Simulation summary

Q: What does PBE+rVV10L give for a nanosheet of monoclinic gallium telluride (C2/m, No. 12) (thickness of 2 layers)?
A: The conduction band minimum below the vacuum level is 3.73 eV.